According to r2SCAN+rVV10, AlN in the flat-layer P6_3/mmc-type hexagonal structure (planarity imposed), with Mg on 4.17% and Ti on 4.17% of cation sites (fully relaxed, single Al₄₄Mg₂Ti₂N₄₈ SQS) (remark: not checked against measurements) has a lattice constant a of 3.308 Å and a c lattice parameter of 4.146 Å.
At the r2SCAN-D4//ωB97X-D3(BJ) level, gaseous MoHCl4⁻ (triplet, anion of: tetrachlorohydridomolybdenum) (remark: the singlet is spin-contaminated, so the true gap is probably about twice this) shows a singlet–triplet splitting ΔEST (singlet minus triplet, no ZPE) of 0.39 eV.
According to RPBE//rev-vdW-DF2, SiFN(CH₃)₂ on Si-terminated C54-TiSi₂(111) (remark: the same calculation in rev-vdW-DF2 missed its lab check) has a ΔE_form against gas-phase CH₄, NH₃, SiH₄, HF and H₂ of 1.06 eV.
According to LC-ωPBE-D3(BJ)/SMD//B3LYP-D4 with no outer waters, the aqueous conversion of [Si(C4H5O6)(OH)3] (tetrahedral, singlet, ligand bound by 1 alcohol O, protonated at alcohol O and carboxyl O ×2) to [Si(C4H4O6)(OH)2] (tetrahedral, singlet, ligand bound by 2 alcohol O, protonated at carboxyl O ×2) (balanced by liquid water; ligand, in any protonation state: L-tartrate) (remark: not checked against measurements) has a standard ΔG at 25 °C of 6.4 kJ mol⁻¹.
At the harmonic transition-state theory on optB88-vdW//rev-vdW-DF2 level, decomposition of chemisorbed SiO into oxygen and silicon adatoms on Mo(110) pre-covered with 16.9 silicon atoms per nm² (cell cross-section 1.12 nm^2) (remark: the same calculation in rev-vdW-DF2 missed its lab check on clean surfaces' barriers; the barrier may be too high, as the path starts above the reactants' lowest state) shows a base-10 logarithm of the forward reaction rate constant in s⁻¹ at 200 °C of 6.5, a base-10 logarithm of the forward reaction rate constant in s⁻¹ at 300 °C of 7.6, a base-10 logarithm of the forward reaction rate constant in s⁻¹ at 400 °C of 8.4 and a log10 of the reactive sticking coefficient at 300 °C of 0.0.
According to DFT-r2SCAN, a Sb-for-La substitution (Sb(La)) in A-type La₂O₃ (O site (4 × La, 2.37–2.45 Å), q = -2) (remark: such values missed their lab check, which had only other elements) has an initial-state chemical shift of the lanthanum 3d binding energy for one atom 2.6 Å from the centre of the defect, referenced to the perfect lattice of -0.20 eV, an initial-state chemical shift of the lanthanum 3d binding energy for one atom 2.9 Å from the centre of the defect, referenced to the perfect lattice of -0.20 eV, an initial-state chemical shift of the lanthanum 3d binding energy for one atom 3.0 Å from the centre of the defect, referenced to the perfect lattice of -0.15 eV, an initial-state chemical shift of the lanthanum 3d binding energy for one atom 3.2 Å from the centre of the defect, referenced to the perfect lattice of 0.05 eV, an initial-state chemical shift of the lanthanum 3d binding energy for one atom 4.2 Å from the centre of the defect, referenced to the perfect lattice of -0.31 eV and an initial-state chemical shift of the lanthanum 3d binding energy for one atom 4.4 Å from the centre of the defect, referenced to the perfect lattice of -0.35 eV.
At the r2SCAN+rVV10 level, the (112̄0) 180° domain wall in wurtzite GaP (armchair inversion domain boundary, +3% biaxial strain perpendicular to the c axis) (remark: this method missed its lab check) shows a dilation across the domain wall of 10 pm.
At the ωB97M-V//ωB97X-D3(BJ) level, the gas-phase dissociative ionization e⁻ + MoMeCl → MoCl⁺ + CH3 + 2 e⁻ (remark: not checked against measurements) shows a thermochemical threshold at 0 K of 10.32 eV.
At the DFT-r2SCAN level, Pca2₁ HfO₂ with 6.25% Gd on cation sites, compensated by vacancies on 1.56% of O sites ((111) film, in-plane biaxial strain 0%, a single quasi-random Hf₃₀Gd₂O₆₃ configuration) (remark: not checked against measurements) shows a lattice constant a of 5.262 Å, a b-axis lattice parameter of 5.052 Å and a c lattice parameter of 5.098 Å.
According to scalar-relativistic Hartree-Fock, an isolated pair of neutral S and W atoms (lowest electronic state found, relative to the separate atoms) (remark: not checked against measurements; lacks spin-orbit coupling, which matters here) has an interaction energy at a separation of 0.9 Å of 206.5 eV, an interaction energy at a separation of 1 Å of 131.2 eV, an interaction energy at a separation of 1.1 Å of 85.11 eV, an interaction energy at a separation of 1.2 Å of 55.40 eV, an interaction energy at a separation of 1.3 Å of 35.37 eV and an interaction energy at a separation of 1.4 Å of 21.98 eV.
At the B2GP-PLYP-D3(BJ)//ωB97X-D3(BJ) level, the gas-phase dissociative electron attachment e⁻ + GeHMeCl → GeMeCl⁻ + H (remark: not checked against measurements) shows a thermochemical threshold at 0 K of 0.81 eV.
According to ωB97M-V//ωB97X-D3(BJ), the gas-phase dissociation GeMe(OH)3⁺ → Ge(OH)3⁺ + CH3 (remark: not checked against measurements) has a dissociation energy (T = 0 K) of 0.98 eV.
According to transition-state theory on rev-vdW-DF2//r2SCAN+rVV10, the etch step (*Ge)(*GeH)(*Si)Si(OH) + H2O(g) + H2O(g) → (*Ge)(*Si)Si(OH)2 + *GeH2 + H2O(g) (H2O breaking the Si-Ge dimer bond, with a second H2O as the proton's relay) on Si0.5Ge0.5(100), with OH on each dimer's Si and H on its Ge, on alternate sides of the row (at the Si that starts bonded to O at 1.66, Si at 2.36, Ge at 2.40 and Ge at 2.46 Å, whose 2.46 Å bond breaks, 1.22 nm² cell) (remark: r2SCAN+rVV10 missed its lab check on barriers; a higher saddle may lie on the way; one random arrangement of the alloy) has a log10(k/s⁻¹) for barrier crossing from the adsorbed state at 25 °C of -4.6, a log10(k/s⁻¹) for barrier crossing from the adsorbed state at 250 °C of 1.9 and a log10(k/s⁻¹) for barrier crossing from the adsorbed state at 600 °C of 5.2.
At the B3LYP-D4/C-PCM level, the transition state in the aqueous oxidation of the Ge-H bond of GeH(GeH3)2-H (a cluster model of germanium) by H2O2 (no further explicit waters, etchant at 1 mol/L, one-step oxidation; at this point: Ge-O forms, H-O forms, Ge-H breaks, O-O breaks and H transfer) (remark: a closed shell was kept, though an open one is lower) shows a Ge-H bond distance (bond to the leaving group) of 1.683 Å, an absolute value of the imaginary frequency of 869 cm^-1, an incipient Ge–O bond length of 2.968 Å and an angle between the incoming and leaving groups at the reaction center of 7 °.
At the r2SCAN with spin–orbit coupling level, B₂CLaNi₂ (I4/mmm, #139) (structure optimized with r2SCAN) shows a ρ₀λ product along a (constant mean free path approximation) of 10.4 ×10⁻¹⁶ Ω m², a (ρ₀λ)_c, constant mean free path of 20.4 ×10⁻¹⁶ Ω m² and a resistivity-mean free path product ρλ in the constant-λ approximation (from the orientationally averaged conductivity) of 12.4 ×10⁻¹⁶ Ω m².
At the DFT-r2SCAN level, (111) cleavage of CTa (Fm3̄m, #225) (remark: this method missed its lab check; leaves out plastic flow and lattice trapping) shows a Griffith K_Ic for the least tough crack-front direction of 1.93 MPa m^0.5 and an ideally brittle (Griffith) mode I toughness, maximised over crack front orientation of 1.94 MPa m^0.5.